Computed values

According to HSE06 on r²SCAN geometries, an O atom (bonded to 1 In, 1 Ga and 2 Zn; 2.39 Å from the defect) at interstitial H (charge -1; as H on metal; nearest metals Ga at 1.6 Å, Ga at 2.2 Å, In at 2.2 Å, Ga at 2.8 Å and Zn at 3.0 Å) in amorphous InGaZnO4 (cooled at 270 K/ps) (remark: such values missed their lab check; a learned potential made the glass; usually not the lowest form at this charge) has a quadrupole coupling C_Q of ¹⁷O of -2.44 MHz.